First-principles data

We ran r2SCAN on an isolated Al impurity in ZnTi<sub>3</sub>N (Pm-3m, No. 221) (remark: it replaces Zn) and found that its dissolution energy at saturation is 0.17 eV and its ΔV is 1.2 Å³ per solute atom. When an isolated In impurity in L10 PtCo is calculated with r2SCAN (remark: it replaces Co), the dissolution energy at saturation is 0.68 eV and the ΔV is 9.4 Å³ per solute atom. We ran r2SCAN on an isolated Zn impurity in TiAl<sub>3</sub> (titanium trialuminide) (I4/mmm, No. 139) (remark: it replaces Al) and found that its dissolution energy at saturation is 0.06 eV and its ΔV is -1.7 Å³ per solute atom. We ran r2SCAN on a dilute Ni solute in YPd5Al2 (I4/mmm) (remark: it replaces Pd) and found that its dissolution energy at saturation is 0.29 eV and its ΔV is -3.8 Å³ per solute atom. We ran r2SCAN on an isolated W impurity in ThSi2-type yttrium disilicide (remark: it replaces Si) and found that its dissolution energy at saturation is 2.16 eV, its ΔV is 5.1 Å³ per solute atom and its vacancy–solute binding energy at the most strongly binding neighbor site is 0.26 eV. We ran r2SCAN on an isolated Mo impurity in full-Heusler AlFeCo<sub>2</sub> (remark: it replaces Fe) and found that its dissolution energy at saturation is 0.37 eV and its ΔV is 6.2 Å³ per solute atom. When an isolated Zn impurity in Ir<sub>2</sub>BaSi<sub>2</sub> (P2<sub>1</sub>/c, No. 14) is calculated with r2SCAN (remark: it replaces Si), the dissolution energy at saturation is 0.15 eV and the ΔV is 4.1 Å³ per solute atom. When a dilute O solute on P's site in NbVP (Pnma) is calculated with r2SCAN, the dissolution energy at saturation is 2.30 eV and the ΔV is -2.5 Å³ per solute atom. We ran r2SCAN on an isolated Pd impurity in Hf<sub>4</sub>ScN<sub>5</sub> (I4/m, No. 87) (remark: it replaces Hf) and found that its dissolution energy at saturation is 2.27 eV and its ΔV is 3.9 Å³ per solute atom. We ran r2SCAN on a dilute Mn solute in Hf2Ga3 (Fdd2) (remark: it replaces Ga) and found that its dissolution energy at saturation is 0.27 eV, its ΔV is 0.3 Å³ per solute atom and its magnetic moment m of the solute is 3.3 Bohr magnetons. We ran r2SCAN on an isolated W impurity in hexagonal GaMn<sub>3</sub> (remark: it replaces Mn) and found that its dissolution energy at saturation is 0.59 eV, its ΔV is 0.2 Å³ per solute atom and its magnetic moment m of the solute is -0.9 Bohr magnetons. We ran r2SCAN on a dilute Cu solute in CoRu7 (P-6m2) (remark: it replaces Co) and found that its dissolution energy at saturation is 0.49 eV and its ΔV is 1.2 Å³ per solute atom.